DFT results

(101) face of α-cristobalite (SiO<sub>2</sub>) bearing 4.9 single silanol groups per square nanometer, reaction O-[C3H9Si]* + Ru(EtCp)2 → O-Ru(EtCp)* + [C3H9Si]EtCp (Ru(EtCp)2 = bis(ethylcyclopentadienyl)ruthenium) at a full inhibitor layer of (dimethylamino)trimethylsilane (bound by SiMe3(NMe2) + H* → SiC3H9* + C2H7N; 2.5 per nm²), less one molecule per cell,, surface cell area 1.63 nm²
functional: HSE06-D3(BJ)//r2SCAN+rVV10
remark: not checked against measurements
adsorbed-product state energy with respect to the isolated reactants: 2.63 eV

Σ3 (110)//(114) asymmetric [1-10] tilt grain boundary in cubic diamond Si
functional: r²SCAN
remark: not checked against measurements; may depend on the cell's size
W<sub>sep</sub>: 2.70 J/m^2

YAG (yttrium aluminum garnet) [Ia-3d, no. 230], C atom occupying an Y lattice site
functional: DD-RSH-CAM
remark: this method missed its lab check on levels
ZPL position for hole capture by a center of charge 0: 4.96 eV
E<sub>rel</sub> (h⁺ capture at q = 0): 2.65 eV
average phonon energy for hole capture in charge state 0: 104 meV
HR factor S, lower limit (h⁺ capture, charge state 0): 25.3
classical hole capture barrier (q = 0): 0.51 eV
emission peak energy for radiative hole capture in charge state 0: 2.31 eV

amorphous InGaZnO4 of low density (4.75 g/cm³), In atom (neighbours O at 2.05, 2.13, 2.13, 2.15 and 2.20 Å; nearest metal Zn at 2.92 Å; 4.19 Å from the defect) at an O vacancy (charge +1; the missing O was bonded to 2 In, 1 Ga and 1 Zn; nearest metals Ga at 2.1 Å, In at 2.1 Å, Zn at 2.6 Å, In at 2.6 Å and Zn at 3.5 Å)
functional: HSE06 on r2SCAN geometries
remark: a learned potential made the glass; this form is never the stable one in HSE06
s-orbital spin population in the atom's PAW sphere: 0.003 electrons
p spin population ρ<sub>p</sub> inside the atom's PAW sphere: 0.000 electrons
d spin density integrated over the atom's PAW sphere: 0.000 electrons

Cl at the Σ11 (113)[1-10] STGB of Ir (fcc), on Ir sites, solute coverage 8.16 atoms/nm²
functional: r²SCAN
remark: the solute changed the boundary's structure; the solute may have parted the grains
d<sub>min</sub>(Cl-Ir): 2.30 Å
nearest-neighbor Cl-Cl distance (shortest): 2.72 Å
Bader charge q<sub>B</sub> of the Cl impurity: -0.34 e
normal expansion relative to the clean grain boundary: 1.67 Å

CH<sub>3</sub>OH(ads) → CH<sub>2</sub>OH(ads) + H(ads) on Si-terminated NbSi<sub>2</sub>(10-12)
functional: r2SCAN+rVV10//rev-vdW-DF2
remark: not checked against measurements
reaction energy with each species adsorbed separately: -0.48 eV

wurtzite AlN co-doped with Mg (25% of cation sites) and W (8.33% of cation sites), 0 GPa, Al<sub>32</sub>Mg<sub>12</sub>W<sub>4</sub>N<sub>48</sub> quasirandom supercell, single configuration
functional: PBEsol
remark: the gap is narrow, which makes responses unsure
static dielectric constant in the c-plane, strain-clamped: 10.25
low-frequency dielectric constant for E ∥ c, clamped cell: 12.50

the fcc Rh(001) / 6.9 Cl atoms per nm² / fcc Rh(001) junction, listed from the bottom up, close-packed rows parallel
functional: r²SCAN
remark: an idealized interface
mean net atomic charge of interlayer Cl (Bader analysis): -0.43 e
d<sub>min</sub>(Cl-Rh): 2.34 Å

isolated Y⁰–Os⁰ atom pair, lowest potential curve found, separated-atom asymptote set to zero
functional: scalar-relativistic LDA
remark: not checked against measurements; lacks spin-orbit coupling, which matters here
interatomic potential energy U(r) at r = 1.8 Å: -3.561 eV
interatomic potential energy U(r) at r = 2 Å: -5.686 eV

CH<sub>2</sub>C(C)CH<sub>2</sub>_ads → CH<sub>2</sub>CCH<sub>2</sub>_ads + C<sub>ads</sub> on Mo<sub>2</sub>N(001) (β phase, Mo/N surface termination)
functional: rev-vdW-DF2
remark: this method missed its lab check
energy barrier for the surface reaction from the adsorbed initial state: 1.94 eV

atomic H adsorbed on hydroxylated wurtzite ZnO(0001), with 5.6 bridging OH per nm², adsorbate loading of 0.92 per nm²
functional: r2SCAN+rVV10
remark: a self-trapped state could be lower; the gap nearly closes, so it's sensitive to the cell and method; the slab has an unscreened polarization field; a bond of the surface opens
shortest bond from adsorbate H to surface O: 0.99 Å

ferroelectric LiTaO3 [R3c], B on O's site
functional: HSE06
remark: a further charge may be stable
max. stable charge state q: 5 e
lowest stable charge state q: -3 e